Calculated properties

Formula & System & Functional & Remark & E_TS − E(separated reactants) [eV] & E_TS − E_IS, with the adsorbed state as initial state (IS) [eV] \\
\hline
amorphous SiO₂ surface with an OH density of 4.1 nm⁻² & reaction O-[C3H9Si]* + Ru(acac)2(CO)2 → O-Ru(acac)(CO)2* + [C3H9Si]acac (Ru(acac)2(CO)2 = bis(acetylacetonato)dicarbonylruthenium) at a full inhibitor layer of (dimethylamino)trimethylsilane (bound by SiMe3(NMe2) + H* → SiC3H9* + C2H7N; 2.8 per nm²), lateral cell area: 1.45 nm² & ωB97M-V//r²SCAN+rVV10 & not checked against measurements; from a constrained structure, not a true saddle; one patch of a glass that a learned potential made; the slab has a lower form & 2.68 & 3.62 \\